ZnPb5Se6 in C2/m
functional: r2SCAN meta-GGA
min. optical phonon freq. at Γ (imag. as negative): -76.93 cm^-1

Zr3RhGa3Ge2 in P-62m
functional: GGA-PBEsol
min. optical phonon freq. at Γ (imag. as negative): 60.07 cm^-1

Li5CuO4 in C2/m, -0.5% biaxial strain in the (100) plane
functional: r2SCAN meta-GGA
min. optical phonon freq. at Γ (imag. as negative): 253.2 cm^-1

Ba4SSe3 in R-3m
functional: PET-MAD-S 1.6 (machine-learned potential)
min. optical phonon freq. at Γ (imag. as negative): 48.66 cm^-1
average lattice thermal conductivity at 300 K: 4.620 W/m·K
κ_lat ⊥ c at 300 K: 4.805 W/m·K
phonon thermal conductivity along the c-axis at 300 K: 4.250 W/m·K
orientation-averaged phonon thermal conductivity at 300 K for isotopically pure material: 4.681 W/m·K

In4PAsSb2 in R3m
functional: MACE-MPA-0+D3(BJ) (machine-learned potential)
min. optical phonon freq. at Γ (imag. as negative): 27.20 cm^-1

Ta2Mn in I4/mmm
functional: HSE06 hybrid DFT
min. optical phonon freq. at Γ (imag. as negative): 149.4 cm^-1

Ca2CdSe2F2 in P-4m2
functional: DFT-LDA
min. optical phonon freq. at Γ (imag. as negative): 61.60 cm^-1

Be2ZnHgS4 in P-42m, +0.5% biaxial strain in the (001) plane
functional: HSE06 hybrid DFT
min. optical phonon freq. at Γ (imag. as negative): 68.38 cm^-1

Cd2HgSe3 in P-4m2
functional: GGA-PBEsol
min. optical phonon freq. at Γ (imag. as negative): 22.18 cm^-1

KBC in P-6m2
functional: DFT-LDA
min. optical phonon freq. at Γ (imag. as negative): 170.8 cm^-1

NbNi2Si2 in I4/mmm, on the lattice of ZrNi2Si2
functional: r2SCAN meta-GGA
min. optical phonon freq. at Γ (imag. as negative): 99.51 cm^-1

Sc3Cu2Zn in P4/mmm
functional: DFT-LDA
min. optical phonon freq. at Γ (imag. as negative): 102.6 cm^-1